Simulation summary

formula & method & remark & result \\
\hline
YIn3 on AlN(000-1) & r²SCAN & - & interface energy E$_{int}$ 1.50 J/m2 \\
ferroelectric orthorhombic ZrO$_2$(110)/CuCl(110) & r2SCAN+rVV10 with HSE06 band edges & - & hole barrier from ZrO$_2$ into CuCl -2.28 eV; electron barrier from CuCl into ZrO$_2$ 0.86 eV \\
Fm-3m TaC(100) on R3m MoS2(0001) & r2SCAN+rVV10 with HSE06 band edges & this method failed a lab check: a barrier's change between two metals on one substrate & Schottky barrier height for electrons 0.33 eV; Schottky barrier height for holes 1.08 eV \\
R-3m PdCoO2(0001) on I41/amd TiO2(101) & r2SCAN+rVV10 & - & shortest interatomic distance across the interface 1.96 Å; interfacial dipole -0.80 eV \\
MgO(001)–Pd(001) interface & r2SCAN+rVV10 & - & interface spacing 2.47 Å \\
Cu$_2$GeTe$_3$(010)/TaNi$_3$(010) stack & r2SCAN+rVV10 & - & work of separation W$_{sep}$ 2.56 J/m2; shortest interatomic distance across the interface 2.43 Å; ΔΦ (Cu$_2$GeTe$_3$ relative to TaNi$_3$) -0.21 eV \\
I-42d ZnSiAs2(100) on F-43m GaP(100), fit 2 & HSE06 & not checked against measurements & hole barrier from ZnSiAs$_2$ into GaP 0.35 eV; electron barrier from GaP into ZnSiAs$_2$ -0.17 eV \\
Ge$_2$As$_2$Te$_5$(0001)/Y$_2$Ge$_2$O$_7$(100) & r2SCAN+rVV10 with HSE06 band edges & - & hole barrier from Ge$_2$As$_2$Te$_5$ into Y$_2$Ge$_2$O$_7$ 4.33 eV; electron barrier from Y$_2$Ge$_2$O$_7$ into Ge$_2$As$_2$Te$_5$ -1.04 eV \\
Ti-terminated Ti$_5$Si$_3$(10$\bar{1}$1)–Zn(0001) interface & r2SCAN+rVV10 & - & interface spacing 1.62 Å \\
Fm-3m Au(110) on R-3m KErS2(10-14) & r2SCAN+rVV10 & this method failed a lab check: work of separation & work of separation W$_{sep}$ 1.08 J/m2 \\
NiSi$_3$P$_4$(102)/Ca$_2$Ga$_2$O$_5$(010) stack & r2SCAN+rVV10 & - & work of separation W$_{sep}$ 1.46 J/m2; shortest interatomic distance across the interface 1.66 Å; interfacial dipole 1.51 eV \\
P3121 AlAsO4(01-12) on P213 OsSi(100) & r2SCAN+rVV10 & - & work of separation W$_{sep}$ 1.91 J/m2; shortest interatomic distance across the interface 1.65 Å; interfacial dipole 0.43 eV \\